one Mg atom on free-standing monolayer 1H-MoSe2 with O in place of one Se of the upper face, where it lands from above, in a periodic sheet of 81 atoms
functional: r2SCAN+rVV10
highest filled level relative to the vacuum (on the atom's side): -4.46 eV
lowest empty level relative to the vacuum (on the atom's side): -4.00 eV